First-principles data

Calculations on CO2 (P42/mnm) with rVV10 yield a relative energy vs. the Pa-3 polymorph of 7.15 meV/atom.